{"formula": "Ga₂Y₄O", "sg": "I4/mmm", "xc": "DFT (PBEsol)", "bulk modulus B [GPa]": 78}